First-principles data

Q: What does RPBE give for Zn at the [001] Σ13 (510) symmetric tilt grain boundary in bcc Mo (one segregated atom for every 0.76 nm² of boundary) (remark: the same calculation in r2SCAN missed its lab check)?
A: The segregation energy from a substitutional site in bulk Mo (negative if bound) (most stable site) is -0.52 eV.